Calculations on SrSn2Te3 [P-3m1] with HSE12 yield a me* of 0.19 m0.
With EV93, we obtain for Pb2MgSe3 [Immm] (remark: doubtful) a me* of 0.24 m0.
With rev-vdW-DF2, we obtain for W2Mo2S2Te5Se [Cm] (+3% biaxial strain in the (001) plane) (remark: doubtful) a me* of 0.60 m0.
Calculations on monoclinic silver titanium fluoride Ag3TiF7 [Cm, monoclinic] with LDA yield a me* of 0.72 m0.
Calculations on y-Y2Si2O7 (biaxial ε∥ = +2%, (001) plane) with r²SCAN yield a me* of 0.49 m0.
With HSE06+D3, we obtain for orthorhombic CO [Pnma, orthorhombic] (at a pressure of 1 GPa) a me* of 1.17 m0.
Calculations on rhombohedral CB4Cl6O [R3m, rhombohedral] (at a pressure of 1 GPa) with rVV10 (remark: doubtful) yield a me* of 1.88 m0.
Calculations on monoclinic Al2SSe2 [Cc, monoclinic] (ε_[001] = +0.5%, uniaxial) with PBEsol yield a me* of 0.22 m0.